Computed values

Mg2AsBr (R3m, No. 160) by DFT-LDA → lowest Γ-point phonon frequency excluding acoustic modes (imaginary reported as negative) 45.35 1/cm